When substitutional Ge on the P site (Ge_P) (site 3 of 3) in In2PAs in P1 (1 out of 6) is calculated with r2SCAN meta-GGA, the substitution energy is 1.44 eV. When a (110)-oriented film of K (roughly 11 Å in thickness, outermost K sites occupied by Pb) is calculated with WC, the work function is 4.37 eV. When the (110) surface of zinc-blende TiC in F-43m (10.0 Å film) is calculated with DFT (PBE), the electron affinity is 3.34 eV. We ran DFT-LDA on an isolated sheet of ReWS4 in Pm (1 monolayer) and found that its work function is 4.63 eV. When YIn3O6 in Pm is calculated with DFT-LDA (remark: doubtful: it includes the strain energy of another functional's geometry), the energy of mixing from Y2O3 and In2O3 in the P21/m structure is 4.078 meV/atom. Experimentally, bulk NaCl (NaCl type, Fm-3m) has a band gap of 8.5 eV. We ran HSE06@PBE on the (110) face of halite (NaCl) (6.0 Å thick layer) and found that its theoretical smallest direct gap is 5.294 eV. When HfZrSe4 in C2/m is calculated with rev-vdW-DF2 (remark: doubtful: the gap is so narrow that the bands may be crossed or inverted), the theoretical smallest direct gap is 0.271 eV. We ran DFT (PBEsol) on TiNiSi2 in Pmmn and found that its volume is 13.1 Å³ per atom. When Cd substituting for Sn in Cu2SnBi in P-6m2 (1 in 8) is calculated with PET-MAD-S 1.6 (machine-learned potential), the substitution energy is 0.18 eV. We ran DFT (PBE) on the (0001) face of akimotoite (MgSiO3) in R-3 (9.1 Å thick layer) and found that its surface energy is 0.98 J/m². When the (101) surface of CaCo2As2 in I4/mmm (3.7 Å film) is calculated with PET-OMat-S (machine-learned potential), the surface energy is 0.86 J/m². When Al (phase not stated) is measured, the work function is 4.41 eV (one particular crystal face). We ran DFT (PBE) on the (0001) face of hcp Al in P63/mmc (11.7 Å thick layer) and found that its work function is 4.13 eV.